Calculated properties

crystal, case, functional, remark, result
Al(hfac) adsorbed on Al/Cu-terminated θ-CuAl2(101), hfac: hexafluoroacetylacetonate, rev-vdW-DF2, -, "r_max(C–C), adsorbate-internal bonds 1.52 Å; d_max(C-F) within the adsorbate 1.38 Å"
Si(CH3)(OC(CH3)(CHC(CH3)(O))) adsorbed on Pt(111), -, rev-vdW-DF2, -, "r_max(C–C), adsorbate-internal bonds 1.53 Å"
c-CH2CH2CH2CH2CH2/Ir(100), -, rev-vdW-DF2, -, "r_max(C–C), adsorbate-internal bonds 1.55 Å"
Hf(cyclo[CCHCHCHCH])(CH3)2Cp adsorbed on Si-terminated HfSi(210) (axes b < c < a), -, rev-vdW-DF2, "an adsorbate's ring lies on the surface, and has nearly left its metal", "r_max(C–C), adsorbate-internal bonds 1.46 Å"
SiH3OC(CH3)(CHC(CH3)(O)) adsorbed on Ni/Si-terminated NiSi(010) (axes b < a < c), -, rev-vdW-DF2, "a lower, chelated state may have been missed", "r_max(C–C), adsorbate-internal bonds 1.56 Å; d_max(C-O) within the adsorbate 1.50 Å; O-Si bond length of the adsorbed species 1.67 Å; d_max(Si-H) within the adsorbate 1.73 Å"